Computed values

Mo₃W₂Ta₃ in Immm, No. 71 / DFT (PBEsol) / Debye temperature from elastic constants 367.3 K
wolframite-type TaGaO₄ / DFT (PBEsol) / Debye temperature from elastic constants 499.7 K
Pt₂Ta₃ZrGe₄ in Cm, No. 8 / DFT (r2SCAN) / Debye temperature from elastic constants 247.3 K
Rb₂GeClI₂Br in Immm, No. 71 / vdW-DF2 / Debye temperature from elastic constants 135.0 K